Simulation summary

* gaseous Si(NiPr2), name: (diisopropylamido)silicon: ωB97X-D3(BJ) zero-point energy 5.359 eV
* gaseous GeF⁺, singlet, cation of: fluorogermylidyne radical: ωB97X-D3(BJ) zero-point energy 0.051 eV, harmonic wavenumber 819 cm-1